{"compound": "Cd₂SnSiP₄", "space_group": "#82", "method": "PET-OMat-S (machine-learned potential)", "lowest ω_opt(Γ) (< 0 if imaginary) [cm^-1]": 61.31}